Computed values

Calculations on a sheet of InGaSe2 (+0.75% biaxial strain in its plane) with r²SCAN (remark: doubtful) yield an electron affinity χ of 4.46 eV.
With HSE06@PBE, we obtain for an isolated sheet of WMoS$_4$ (uniaxially strained in-plane by +1.5%, normal to a shortest lattice vector, remaining dimensions unchanged) an electron affinity χ of 3.69 eV.